IrPd3 (#221); r2SCAN; DOS within ~0.2 eV of EF 1.278 states/eV per atom; modulus of rigidity (Hill average) 91.45 GPa; Hill Young's modulus EH 242.5 GPa; C11 313.5 GPa; C12 191.3 GPa; C44 119.8 GPa
Ag2CuSn (P3m1), at 5 GPa; r2SCAN; DOS within ~0.2 eV of EF 0.302 states/eV per atom; average Fermi velocity 9.933 10⁵ m/s
fluorite-type chromium dihydride; r2SCAN (remark: not the ground state); DOS within ~0.2 eV of EF 0.286 states/eV per atom; average Fermi velocity 4.607 10⁵ m/s; spin polarisation in the vicinity of the Fermi level 24.19 %; largest atomic spin magnetic moment 3.259 μB
SSnTe (#164); LDA; DOS within ~0.2 eV of EF 0.416 states/eV per atom